Q: What does AM05+U give for S-site Sn (Sn_S) (site 1 of 2) in 4H-ZnS (1/16 substitution) (remark: doubtful: the moment doesn't fit the electron count, so bands are partly filled on this k-mesh)?
A: The net spin magnetic moment per cell is 0.626 μ_B and the highest spin magnetic moment among all atomic sites is 0.245 μ_B.